Calculated properties

tetragonal Co₃Ti₂Sc in P4/mmm by vdW-DF2 (remark: doubtful: it includes the strain energy of another functional's geometry) -> E_f -0.45 eV per atom
Ag8SbP2 in C2/m by r2SCAN -> E_f 0.12 eV per atom